DFT results

hydroxylated m-HfO2(-111) with terminal and bridging OH coverages of 2.3 and 2.3 nm⁻², surface Hf atom (bonded to 7 O; 1.8 Å below the adsorbate-free surface's top heavy atom) beside reacted HCOOH (split into CHO2 (on Hf) and H (on O)), θ = 0.76 nm⁻²
functional: HSE06 ΔSCF on r2SCAN+rVV10 geometries
remark: its lab check passed, but had no case like this; other products may be lower; less sure for a transition metal in a compound
core-level Hf 4f7/2 binding-energy shift (relative to the substrate's own line): 0.20 eV